{"formula": "PtBr2I2", "sg": "C2/m", "case": "Cr substituting for Pt, 1 in 5", "xc": "r2SCAN+rVV10", "remark": "doubtful: the moment doesn't fit the electron count, so bands are partly filled on this k-mesh", "net spin magnetic moment per cell [Bohr magnetons]": 2.58, "maximum local spin moment [Bohr magnetons]": 2.964}
{"formula": "antiperovskite Co4N", "case": "Mg_Co (12-fold site), 6.25% Mg doping", "xc": "HSE06 hybrid DFT", "remark": "doubtful: the cells may be in different spin or electronic states, so their differences needn't come from the stated change", "net spin magnetic moment per cell [Bohr magnetons]": 25.15, "maximum local spin moment [Bohr magnetons]": 2.141}
{"formula": "MnCrAlO4", "sg": "Imma", "case": "neutral Cr-on-Al antisite, 28-atom cell", "xc": "r2SCAN meta-GGA", "net spin magnetic moment per cell [Bohr magnetons]": 5, "maximum local spin moment [Bohr magnetons]": 4.131}
{"formula": "α-Mg2C3", "case": "Ag_Mg, substituted fraction x = 1/16", "xc": "r2SCAN+D3(BJ)", "net spin magnetic moment per cell [Bohr magnetons]": 0.997, "maximum local spin moment [Bohr magnetons]": 0.074}
{"formula": "SrLaFeSnO6", "sg": "Pc, No. 7", "case": "Zn_Fe, substituted fraction x = 1/4", "xc": "r2SCAN+rVV10", "remark": "not the ground state", "net spin magnetic moment per cell [Bohr magnetons]": 14, "maximum local spin moment [Bohr magnetons]": 3.902}
{"formula": "KAgRuF6", "sg": "P312, No. 149", "case": "neutral F_i, 27-atom host supercell", "xc": "mBEEF", "net spin magnetic moment per cell [Bohr magnetons]": 7, "maximum local spin moment [Bohr magnetons]": 1.797}
{"formula": "CuMnSnSe4", "sg": "Imma, No. 74", "case": "neutral Ne_i, 28-atom host supercell", "xc": "HSE06 hybrid DFT", "net spin magnetic moment per cell [Bohr magnetons]": 15.85, "maximum local spin moment [Bohr magnetons]": 4.425}
{"formula": "Ba2LaRuO6", "sg": "P-1, No. 2", "case": "neutral La_Ba, 30-atom host supercell", "xc": "vdW-DF", "remark": "not the ground state", "net spin magnetic moment per cell [Bohr magnetons]": 8, "maximum local spin moment [Bohr magnetons]": 1.745}
{"formula": "ordered Ge0.75Si0.25C", "sg": "P-6m2, No. 187", "case": "neutral Ge_i, 32-atom host supercell", "xc": "r2SCAN0", "remark": "doubtful: the moment doesn't fit the electron count, so bands are partly filled on this k-mesh", "net spin magnetic moment per cell [Bohr magnetons]": 1, "maximum local spin moment [Bohr magnetons]": 0.289}
{"formula": "MgCd2Se3", "sg": "Cm, No. 8", "case": "As_Se (site 2 of 6), substituted fraction x = 1/12", "xc": "r2SCAN+rVV10", "remark": "doubtful: the moment doesn't fit the electron count, so bands are partly filled on this k-mesh", "net spin magnetic moment per cell [Bohr magnetons]": 0.778, "maximum local spin moment [Bohr magnetons]": 0.279}
{"formula": "Sn5Ge4Si3", "sg": "P3m1", "case": "Mn substituting for Si (next to 3 Ge and 1 Sn), 1 in 9", "xc": "vdW-DF2", "remark": "doubtful: the moment doesn't fit the electron count, so bands are partly filled on this k-mesh", "net spin magnetic moment per cell [Bohr magnetons]": 3.569, "maximum local spin moment [Bohr magnetons]": 3.559}
{"formula": "Ni6V6O19Cl2", "sg": "P1", "case": "middle pair", "xc": "r2SCAN+rVV10", "net spin magnetic moment per cell [Bohr magnetons]": 14, "maximum local spin moment [Bohr magnetons]": 1.676}
{"formula": "IrCoPbO6", "sg": "P312, No. 149", "case": "neutral O_i, 27-atom host supercell", "xc": "HSE06 hybrid DFT", "remark": "doubtful: the cells may be in different spin or electronic states, so their differences needn't come from the stated change", "net spin magnetic moment per cell [Bohr magnetons]": 6.324}
{"formula": "Sr6Ga5N", "sg": "R-3c, No. 167", "case": "Fe_Ga (3-fold site), substituted fraction x = 1/10", "xc": "HSE06 hybrid DFT", "net spin magnetic moment per cell [Bohr magnetons]": 1.475, "maximum local spin moment [Bohr magnetons]": 3.034}
{"formula": "Ti3Au2In", "sg": "P4/mmm, No. 123", "case": "neutral Ti_In, 24-atom host supercell", "xc": "r2SCAN meta-GGA", "remark": "doubtful", "net spin magnetic moment per cell [Bohr magnetons]": 15.09}
{"formula": "AlHfNbO6", "sg": "P42nm, No. 102", "case": "N_O (site 1 of 3), 4.17% N doping", "xc": "r2SCAN+D3(BJ)-ATM", "net spin magnetic moment per cell [Bohr magnetons]": 1, "maximum local spin moment [Bohr magnetons]": 0.687}
{"formula": "BaLa2S4", "sg": "I-42d", "case": "K substituting for Ba, 1 in 4", "xc": "DFT (PBEsol)", "remark": "doubtful: the moment doesn't fit the electron count, so bands are partly filled on this k-mesh", "net spin magnetic moment per cell [Bohr magnetons]": 0.521, "maximum local spin moment [Bohr magnetons]": 0.038}
{"formula": "Cd3PI3", "sg": "Pm", "case": "Ag substituting for Cd (site 2 of 3), 1 in 12", "xc": "r2SCAN+rVV10", "net spin magnetic moment per cell [Bohr magnetons]": 1, "maximum local spin moment [Bohr magnetons]": 0.381}
{"formula": "ZrS3", "sg": "P21/m", "case": "Al substituting for S (site 2 of 3), 1 in 36", "xc": "DFT-LDA", "remark": "doubtful", "net spin magnetic moment per cell [Bohr magnetons]": 0.000, "maximum local spin moment [Bohr magnetons]": 0.000}
{"formula": "CuH3NCl", "sg": "I213", "case": "neutral Cl vacancy, 48-atom cell", "xc": "mBEEF", "net spin magnetic moment per cell [Bohr magnetons]": 1.001, "maximum local spin moment [Bohr magnetons]": 0.217}
{"formula": "Fr2AgInCl6", "sg": "Fm-3m", "case": "neutral Cl vacancy, 40-atom cell", "xc": "N12", "remark": "doubtful", "net spin magnetic moment per cell [Bohr magnetons]": 0.000, "maximum local spin moment [Bohr magnetons]": 0.000}
{"formula": "rutile TiO2", "sg": "P42/mnm", "case": "Ir substituting for Ti, 1 in 8", "xc": "vdW-DF-cx", "remark": "doubtful: the moment doesn't fit the electron count, so bands are partly filled on this k-mesh", "net spin magnetic moment per cell [Bohr magnetons]": 0.883, "maximum local spin moment [Bohr magnetons]": 0.478}
{"formula": "LiBa2ReN4", "sg": "P21/m, No. 11", "case": "W_Re, substituted fraction x = 1/4", "xc": "DFT (PBEsol)", "net spin magnetic moment per cell [Bohr magnetons]": 1, "maximum local spin moment [Bohr magnetons]": 0.317}
{"formula": "MgCrPd6", "sg": "Pmmm, No. 47", "case": "vanadium incorporated on the Cr sublattice, substituted fraction x = 1/4", "xc": "HSE06 hybrid DFT", "remark": "doubtful", "net spin magnetic moment per cell [Bohr magnetons]": 4.555}